Simulation summary

Compound, Space group, Case, Functional, Remark, Result
monoclinic ZnGaInO4, #10, "Li-for-Zn substitution, with its cations ordered, net spin 1 μB at charge 0 and 0 μB at charge -1", DD-r2SCAN, such values missed their lab check, "effective phonon energy ħΩ in charge state 0, along the 0/-1 configuration coordinate 26 meV; ΔE_rel at q = -1, initial geometry q = 0 1.50 eV; Huang–Rhys S of the final charge state -1 after a vertical transition at the geometry of charge state 0 45; effective phonon energy ħΩ in charge state -1, along the 0/-1 configuration coordinate 30 meV; luminescence band width at 0 K for capture of an electron by the defect with charge 0 0.47 eV"
diamond cubic Si, Fd-3m, "Ga on Si's site next to a vacancy of Si, charge 0, spin 1/2, about Cs symmetry, nucleus: Si with 3 Si at 2.34 to 2.35 Å, with the most spin", HSE06, -, integrated spin magnetization in the atom's Voronoi volume 0.521 electrons; l = 0 projected spin population in the atom's PAW sphere 0.037 electrons; site-projected net spin of p character (PAW sphere) 0.172 electrons; d-projected spin magnetization within the atom's PAW sphere -0.002 electrons
hydroxylated (101) face of α-cristobalite SiO2 with 4.9 OH nm⁻² present as single silanols, -, "band of the O-H stretch of weakly hydrogen-bonded OH bonded to Si (one mode per cell) at the reacting site after the step O-H* + SiMe2(NMe2)2 → O-SiMe(NMe2)2* + CH4, 1.6 nm² cell", rev-vdW-DF2, such values missed their lab check in r2SCAN+rVV10; the product may have lower forms, harmonic normal-mode frequency 3581 1/cm
clean ruthenium (0001) surface, -, "reaction Hf(OtBu)4 → Hf(OtBu)3* + OtBu* (Hf(OtBu)4 = tetrakis(tert-butoxo)hafnium) at a full inhibitor layer of bis(dimethylamino)dimethylsilane (bound by SiMe2(NMe2)2 → SiC6H17N2* + ½ H2; 1.9 per nm²), 1.57 nm² cell", rev-vdW-DF2//r2SCAN+rVV10, "not checked against measurements; from a constrained structure, not a true saddle; the inhibitors move aside, over an unknown barrier", "apparent activation energy relative to the separated reactants 3.66 eV; activation energy Ea referenced to the adsorbed state 4.42 eV; shift of the transition-state energy by the inhibitor, inhibited less uninhibited surface, each at its best site 5.32 eV"
α-Al2O3, -, "H-Mg pair (H(i)–Mg(Al)), charge -1, spin 1/2, about C3 symmetry, nucleus: O with 4 Al at 1.88 to 1.99 Å and 1 H at 2.03 Å, 2.03 Å from the atom with the most spin, mean of 3 alike", r2SCAN on HSE06 geometries, this charge is never the stable one; in a test radical the isotropic part was over 25% off the all-electron value, ¹⁷O isotropic hyperfine coupling constant -43.3 MHz; electron–nuclear dipolar coupling constant T for ¹⁷O (A∥ = A_iso + 2T) -10.3 MHz
amorphous HfO2 with 6.7 OH/nm², -, "reaction O-H* + HfCl4 → O-HfCl3* + HCl at a full inhibitor layer of trimethoxy(propyl)silane (bound by Si(nPr)(OMe)3 + H* → SiC5H13O2* + CH4O; 2.5 per nm²), less one molecule per cell,, 1.19 nm² cell", r2SCAN+rVV10, one patch of a glass that a learned potential made, atoms-in-molecules (AIM) charge of the reacting H atom at the transition state 0.56 e; atoms-in-molecules (AIM) charge of the reacting Hf atom at the transition state 2.55 e; atoms-in-molecules (AIM) charge of the reacting Cl atom at the transition state -0.68 e
AlH2(N(CH3)2)/NiAl(110) (Al/Ni termination), -, -, detailed balance with unit sticking on RPBE//rev-vdW-DF2, the same calculation in rev-vdW-DF2 missed its lab check on binding energies, log₁₀ of the desorption rate coefficient in s⁻¹ at 200 °C 4.1; log₁₀ of the desorption rate coefficient in s⁻¹ at 300 °C 6.5; log₁₀ of the desorption rate coefficient in s⁻¹ at 400 °C 8.2